Crystal	Space group	Case	Theory	Remark	E_ads(dissociated NH3, adjacent fragments, r2SCAN) [eV]
CuLaGeO	P4/nmm, no. 129	(102) slab	DFT-r2SCAN	on (102), nearest to La and O	-0.22
D022 Ga3Hf	I4/mmm, no. 139	(112) slab	DFT-r2SCAN	on (112), next to Ga and Hf	-0.86
CoCaSi2	Cmcm, no. 63	(010) slab	DFT-r2SCAN	on the first side of (010), N next to Ca, H to Si	-1.69
Sr5ZnSn2N2	P4/mmm	(001) surface	DFT-r2SCAN	on the Sr2N side of (001), N next to Sr, H to N	-1.71
Sr2BaAs2	P-3m1, no. 164	(01-11) slab	DFT-r2SCAN	on (01−11), N next to Sr, H to As	-0.23
LaZr3C2N2	R-3m	(0001) surface	DFT-r2SCAN	on (0001), nearest to La and N	-1.68
ordered Sn0.75Si0.25	I-42d, no. 122	(001) slab	DFT-r2SCAN	on (001), N next to Si, H to Sn	-1.38
Hf5C3N2	R-3m, no. 166	(10-110) slab	DFT-r2SCAN	on (1 0 −1 10), N next to Hf, H to C	-0.81
TiHf5C6	P4/mmm, no. 123	(001) slab	DFT-r2SCAN	on the first side of (001), N next to Hf, H to C	-0.36
SnZnLaO	P4/nmm, no. 129	(102) slab	DFT-r2SCAN	on (102), N next to La, H to O	-0.35
Nd5NSe4	P-1, no. 2	(103) slab	DFT-r2SCAN	on (103), N next to Nd, H to N	-1.07
ordered Hf0.5Ti2.5C2N	P3m1, no. 156	(01-14) slab	DFT-r2SCAN	on the first side of (01−14), N next to Hf, H to C	-1.01
Ga16Cu2Ni4Co26Fe14TiGe	Pm, no. 6	(001) slab	DFT-r2SCAN	on the TiNi2Cu2Ga2Ge side of (001), N next to Cu and Ti, H to Ni and Ti	-1.24
orthorhombic SnZnN2	Pna2_1, no. 33	(010) slab	DFT-r2SCAN	on (010), N next to Sn, H to N	-2.28
Mn2CoSn	Imm2	(112) surface	DFT-r2SCAN	on the second side of (112), nearest to Co and Mn	-1.16